Computed values

At the r2SCAN level, Tl2Cu3Se4 (space group Fmmm) shows a DOS within ~0.2 eV of E_F of 0.628 states/eV per atom.
According to LDA, TaNbCo3Cu (space group R3m) has a DOS within ~0.2 eV of E_F of 1.151 states/eV per atom.
According to vdW-DF-cx, Fe4Pd3Ni (space group I4/mmm) (+1.6% biaxial strain in the (001) plane) has a DOS within ~0.2 eV of E_F of 0.688 states/eV per atom, a spin polarization ratio near the Fermi energy of -63.12 % and a largest on-site spin moment of 2.815 μB.
According to r2SCAN, NaCl-type HgTe (at 3 GPa) has a DOS within ~0.2 eV of E_F of 0.541 states/eV per atom and a mean carrier speed at the Fermi energy of 8.357 10⁵ m/s.
According to LDA, ZrRuOsAl (space group F-43m) (on the lattice of ZrRuFeAl) has a DOS within ~0.2 eV of E_F of 0.715 states/eV per atom and a mean carrier speed at the Fermi energy of 4.221 10⁵ m/s.
According to PBEsol, CoNi5 (space group P4/mmm) (+1.5% biaxial strain in the (001) plane, other dimensions held) has a DOS within ~0.2 eV of E_F of 1.427 states/eV per atom, a spin polarization ratio near the Fermi energy of -76.43 %, a largest on-site spin moment of 1.739 μB, an E_strain of 7.398 meV per atom and an average in-plane stress (tensile positive) of 7.116 GPa.
At the TASK level, Zr2Ni4GaSb (space group P-3m1) shows a DOS within ~0.2 eV of E_F of 0.476 states/eV per atom.
According to AM05, Ta3Fe (space group Pm-3n) has a DOS within ~0.2 eV of E_F of 0.730 states/eV per atom.